Calculations on the 151Eu Mössbauer effect in SrEu2SbI3 [P4/mmm, no. 123] with r²SCAN+rVV10 yield a δ(Eu) relative to EuF3 of -12.8 mm/s, an e²qQ for Eu of -19.34 mm/s, a zz component of the Eu electric-field-gradient tensor in its principal axis system of -15.4 ×10²¹ V/m² and an EFG asymmetry parameter η at the Eu site of 0.03. With r²SCAN, we obtain for the 151Eu Mössbauer effect in SrEuMgWO6 [F-43m, no. 216] a δ(Eu) relative to EuF3 of -13.2 mm/s and an e²qQ for Eu of 0.00 mm/s. Calculations on the 151Eu Mössbauer spectrum of EuAg2 [Imma] with r²SCAN yield a δ(Eu) relative to EuF3 of -8.2 mm/s, an e²qQ for Eu of 3.52 mm/s, a zz component of the Eu electric-field-gradient tensor in its principal axis system of 2.80 ×10²¹ V/m² and an EFG asymmetry parameter η at the Eu site of 0.86. Calculations on the 151Eu Mössbauer effect in K6EuI8 [Fm-3m, no. 225] with r²SCAN+rVV10 yield a δ(Eu) relative to EuF3 of -13.7 mm/s and an e²qQ for Eu of 0.00 mm/s. Calculations on the 151Eu Mössbauer effect in PbEuI4 [C2/m, no. 12] with r²SCAN+rVV10 yield a δ(Eu) relative to EuF3 of -13.2 mm/s, an e²qQ for Eu of 1.35 mm/s, a zz component of the Eu electric-field-gradient tensor in its principal axis system of 1.08 ×10²¹ V/m² and an EFG asymmetry parameter η at the Eu site of 0.13. With r²SCAN+rVV10, we obtain for the 151Eu Mössbauer spectrum of Eu(NH3)2(BH4)2 [Pbcn] a δ(Eu) relative to EuF3 of -13.6 mm/s, an e²qQ for Eu of -17.44 mm/s, a zz component of the Eu electric-field-gradient tensor in its principal axis system of -13.9 ×10²¹ V/m² and an EFG asymmetry parameter η at the Eu site of 0.43. Calculations on the 151Eu Mössbauer spectrum of SrEuTiO4 [I4mm] with r²SCAN yield a δ(Eu) relative to EuF3 of -10.5 mm/s, an e²qQ for Eu of -13.86 mm/s, a zz component of the Eu electric-field-gradient tensor in its principal axis system of -11.0 ×10²¹ V/m² and an EFG asymmetry parameter η at the Eu site of 0.00. With r²SCAN, we obtain for the 151Eu Mössbauer effect in EuPd2Sn2 [P4/nmm, no. 129] a δ(Eu) relative to EuF3 of -10.6 mm/s, an e²qQ for Eu of 3.80 mm/s, a zz component of the Eu electric-field-gradient tensor in its principal axis system of 3.03 ×10²¹ V/m² and an EFG asymmetry parameter η at the Eu site of 0.06.